DFT results

| Formula | Space group | System | Theory | Remark | Net moment [μB per atom] |
|---|---|---|---|---|---|
| PuAl3 | Pm-3m | - | HSE | - | 0.00 |
| Co$_2$Ir$_3$Al$_4$ | Pmmm | spins up-up-down | v2-sregTM | - | 0.15 |
| NpRh$_2$Ge$_2$ | I4/mmm | +4.5% uniaxial strain along [001], other dimensions held | r²SCAN | - | 0.88 |
| Ti2CrN | P63/mmc | - | AM05 | - | 0.55 |
| Ba$_2$PbMnO$_6$ | P-3m1 | spins up-up-down | LDA+U | - | 0.10 |
| Y$_2$CoRu$_2$ | Immm | - | GGA-PBEsol | - | 0.21 |
| Sn$_2$CoN$_2$ | I4/mmm | - | PBEsol+SOC | doubtful | 0.32 |
| Co1 O6 W1 Y2 | R-3, #148 | on the lattice of Y2CoCrO6 | HSEsol | - | 0.30 |